DFT results

KYHfTiO6 in F-43m (at 4 GPa) was studied in MS1, where its me* equals 0.53 m₀.
InAl3As2P2 in P3m1 ([11-20] axis strained uniaxially by -0.5%) was studied in r²SCAN (remark: doubtful), where its me* equals 0.38 m₀.